At the HSE level, the Sn 3d5/2 core level of LiNbO3-type ZnSnO3 in R3c shows a binding energy from the valence band top of 480.97 eV. At the HSE level, O 1s in Li7TaO6 in R3, no. 146 shows a binding energy from the valence band top of 526.52 eV. According to r²SCAN, Se 3d in BaYCuSe3 in Cmcm, no. 63 (reference: 2H-NbSe2, in space group 194) has a binding energy from the valence band top of 53.55 eV, a binding energy shift of 0.45 eV, an initial state part of the shift of -0.35 eV and a screening part of the shift of 0.80 eV. At the HSE level, Cd 3d5/2 in ordered Cd0.2Zn0.8Te0.8Se0.2 in Imm2, no. 44 shows a binding energy from the valence band top of 402.26 eV.